Calculated properties

crystal	symmetry	case	method	remark	result
titanium aluminide (TiAl)	No. 123	F at an interstitial site (F$_{\mathrm{i}}$), lowest-energy site, F coordinated by 1 Al and 4 Ti	r²SCAN	run without spin, though r2SCAN would give the crystal moments; rough, from a coarse k-mesh	defect relaxation volume 9.2 Å^3
hydrogen-passivated Si(100)-2×1 surface with one hydrogen atom on each dimer atom	-	etch step (*Si)2(*SiH)SnF + HF(g) → (*Si)2SnF2 + *SiH2 (HF breaking the Sn-Si dimer bond; Sn in place of the reacting Si atom), A$_{cell}$ = 1.18 nm²	transition-state theory on rev-vdW-DF2//r2SCAN+rVV10	r2SCAN+rVV10 missed its lab check on barriers	log10 of the reaction rate per free site in s⁻¹ from the gas phase at 1 Torr and 25 °C -7.5; log10 of the reaction rate per free site in s⁻¹ from the gas phase at 1 Torr and 250 °C -2.9; log10 of the reaction rate per free site in s⁻¹ from the gas phase at 1 Torr and 600 °C -0.4; log10 k (k in s⁻¹, reaction from the adsorbed state, 25 °C) -6.7; log10 k (k in s⁻¹, reaction from the adsorbed state, 250 °C) 1.8; log10 k (k in s⁻¹, reaction from the adsorbed state, 600 °C) 6.3